First-principles data

HSE06+D3(BJ) predicts that Pt5S3Se5Te2 [P3m1] (at p = 2 GPa) has a calculated E_g of 0.00 eV.